We ran r2SCAN on NdCu2Al (P63/mmc) and found that its elastic shear modulus is 22 GPa and its E is 59 GPa.
We ran r2SCAN+rVV10 on RbInTe2 (R-3m) and found that its volume is 35.1 Å³ per atom.
We ran r2SCAN on the (310) surface plane of Bi2 O6 S1 (C2/c) and found that its E$_{surf}$ is 0.50 J m⁻².
We ran r2SCAN on H4 Ti2 Zr1 (I4$_{1}$/a) and found that its net spin moment is 0.00 Bohr magnetons per atom.